Simulation summary

compound  symmetry  case  method  remark  result
Si0.5Ge0.5(100)-(2×1), with one Cl on each dimer atom  -  etch step (*Si)GeCl3 + HCl(g) → *SiH + GeCl4(g) (HCl breaking the last Ge-Si back bond; once the site has reacted with 2 Cl2), site with one Ge atom initially bonded to three Cl (2.17, 2.17, 2.17 Å) and one Si (2.52 Å), 1.22 nm² surface cell  rev-vdW-DF2//r2SCAN+rVV10  r2SCAN+rVV10 missed its lab check on barriers; a barrierless path may exist; a higher saddle may lie on the way; includes the strain of a crowded layer; one random arrangement of the alloy; the saddle covers only a later part of the step; the saddle covers only part of the step  activation energy of the reverse reaction, measured from the adsorbed products 2.30 eV
MoO2Cl2 adsorbed on bare θ-TaN(0001), ending in Ta  -  coverage 1.12 per nm², reacted: split into MoCl (on Ta), 2 × O (on Ta) and Cl (on Ta), 2 Mo-O and 1 Mo-Cl bonds opened  rev-vdW-DF2  the same calculation in r2SCAN+rVV10 missed its lab check; the surface is metastable, as it has a lower form; other products may be lower  E_ads for reactive adsorption from the gas phase (negative if exothermic) -8.63 eV
InGaZnO4  P2/m  Cr on Ga's site, with its cations ordered, net spin 2 μB at charge +1 and 3 μB at charge 0  DD-r2SCAN + one-dimensional multiphonon theory with HSE06 coupling  other routes probably dominate; depends on where the coupling is taken; such values missed their lab check badly, and real capture can be far faster  direct non-radiative multiphonon capture cross-section for electrons at 300 K, defect initially in charge state +1 3.3e-17 cm²
β-ZrF4(100) surface  -  reaction Zr* + 4 F* + CF3COOH(g) → Zr vacancy + ZrF3(CF3COO)(g) + HF(g) at a top Zr atom (originally bonded to 6 F), surface area of 1.54 nm² per cell  RPBE//r2SCAN+rVV10  r2SCAN+rVV10 missed its lab check on which materials etch  overall reaction energy, normalized per atom removed 1.12 eV
TaCp(CO) adsorbed on Si-terminated TaSi2(10-12)  -  -  RPBE//rev-vdW-DF2  the same calculation in rev-vdW-DF2 missed its lab check; the surface itself rearranges  formation energy w.r.t. Ta(s) + CH4(g) + H2O(g) + H2(g) 7.17 eV
amorphous SiO2 with 4.1 OH per nm²  -  inhibitor layer of hexafluoroacetylacetone (enol) (bound by Hhfac + OH* → C5HO2F6* + H2O), 1.45 nm² cell  optB88-vdW//r2SCAN+rVV10  r2SCAN+rVV10 missed its lab check on layers' densities and losses; one patch of a glass that a learned potential made; the slab has a lower form; this layer may not form  coverage-dependent reaction energy per added molecule (0 to 0.7 molecules per nm²) -0.19 eV; coverage-dependent reaction energy per added molecule (0.7 to 1.4 molecules per nm²) 0.17 eV; coverage-dependent reaction energy per added molecule (1.4 to 2.1 molecules per nm²) 0.04 eV
HF on β-Si3N4(0001) (6.0 Cl/nm², 6.0 NH/nm²)  -  molecular adsorption, coverage 0.67 nm⁻²  r2SCAN+rVV10  at best metastable, as a reacted form is lower in r2SCAN+rVV10  d_min(H···Cl) for F-H···Cl hydrogen bonds donated by the adsorbate 2.28 Å; largest F-H bond length change, adsorbed minus free molecule 0.008 Å
amorphous In-Ga-Zn-O (In:Ga:Zn = 1:1:2)  -  O atom (neighbours Ga at 1.87 Å (which has 3 O), Zn at 1.95 Å (4 O), Zn at 2.07 Å (4 O), In at 2.31 Å (6 O); 3.16 Å from the defect) at an O vacancy (charge +1; the missing O was bonded to 1 Ga and 2 Zn; nearest metals Ga at 1.8 Å, Zn at 2.0 Å, Zn at 2.4 Å, Zn at 3.5 Å and Zn at 3.7 Å)  HSE06 on r2SCAN geometries  not checked against measurements; a learned potential made the glass; this form is never the stable one in HSE06  ¹⁷O isotropic hfcc -43.4 MHz; ¹⁷O hyperfine principal value (smallest in magnitude) -33.0 MHz; principal ¹⁷O HFCC (middle in magnitude) -33.4 MHz; ¹⁷O hyperfine principal value (largest in magnitude) -63.9 MHz
wurtzite GaN  P63mc  vacancy on N's site, charge +1, no free-carrier scattering, 1e20 defects/cm³, 300 K, relaxation-time approximation  PBEsol (partly with r2SCAN force constants) + T-matrix and Boltzmann transport  the same calculation in r2SCAN missed its lab check on dopants that give free carriers; the defect's scattering is probably a little low; a lower structure may have been missed; this charge state may not be the stable one  phonon frequency at 50% cumulative lattice thermal conductivity 1.7 THz; phonon mean free path ℓ at which the normalised accumulated κ is 50% 890 nm
Si30C10O55H30 supercell representing OSG (SiCOH) with 1 terminal methyl per 3 Si  -  reaction Si-CH3 + H2 → Si-H + CH4 of one molecule with one Si-CH3 bond, before reaction, with the molecule sitting by one 1.84 Å bond taken as typical, where the attacked silicon bonds to 3 O and 1 C and the departing carbon to 3 H and 1 Si, making angles of 111°, 111° and 111° with the bond  r2SCAN+rVV10  the glass is a bond-switching model  distance between the attacked Si and the leaving C 1.84 Å; d(Si–H) between the attacked atom and the attacking atom from the molecule 4.49 Å; distance between the molecule's attacking and transferred hydrogen atoms 0.74 Å; distance between the leaving C and the transferred H 3.38 Å
ScAl7N8  Cm  Re on Sc's site, an ordered alloy  r2SCAN with HSE06 band edges  spin-orbit coupling matters here, and is left out; less sure for a partly filled d or f shell; an unsure finite-size correction; the host's gap may be too narrow  (+3/+2) thermodynamic transition level above the valence band edge 0.99 eV; (+3/+2) thermodynamic transition level below the conduction band edge 4.35 eV
surface reaction MoBr* + H* = Mo* + HBr* on the (321) facet of Mo  -  -  harmonic transition-state theory on RPBE//rev-vdW-DF2  no saddle, and the path may rise further  base-10 logarithm of the per-site forward rate constant in s⁻¹ at 200 °C and unit coverages -15.1; base-10 logarithm of the per-site forward rate constant in s⁻¹ at 300 °C and unit coverages -10.0; base-10 logarithm of the per-site forward rate constant in s⁻¹ at 400 °C and unit coverages -6.4